DFT results

MgTi2(PO4)3 (space group #167) | DFT (r2SCAN) | net magnetization: 0.06 Bohr magnetons per atom
CaFe5O7 (space group Cmcm) | r²SCAN+U | net magnetization: 0.00 Bohr magnetons per atom
iridium(IV) oxide (space group #205) | DFT (r2SCAN) | net magnetization: 0.21 Bohr magnetons per atom
MgNb3O8 (space group #8) | DFT (r2SCAN) | net magnetization: 0.00 Bohr magnetons per atom